Computed values

RPBE//rev-vdW-DF2 predicts that CH3OH* → CH3O* + H* on Mo(110) precovered with 1.8 CH2CHCHCH2/nm² (slab cell with a surface area of 1.12 nm²) (remark: the layer has a lower arrangement that the search missed; any barrier to entering the layer is left out) has an energy of the transition state relative to the gas-phase reactant of 0.22 eV.

rev-vdW-DF2 gives the reaction chd* → cyclo[CH2CHCHCHCHCH]* + H* on Ru(0001) precovered with 1.3 dmpd per nm² (1.59 nm² cell, chd: 1,3-cyclohexadiene, dmpd: 2,4-dimethylpentadienyl) (remark: this method missed its lab check on clean surfaces' barriers; any barrier to entering the layer is left out) an energy of the transition state relative to the gas-phase reactant of -1.98 eV.